First-principles data

BaZn4La (space group F-43m); PBEsol; lowest zone-centre optic mode frequency (negative when imaginary) 82.06 cm⁻¹; electron-phonon coupling parameter 1.372; conduction-electron mean free path at 300 K 1.739 nm